DFT results

Compound & Space group & Case & Method & Energy relative to the P3m1 structure [meV/atom] \\
\hline
6H-carborundum & P6$_{3}$mc, hexagonal & started as P63mc (form 1) & r²SCAN & -0.35 \\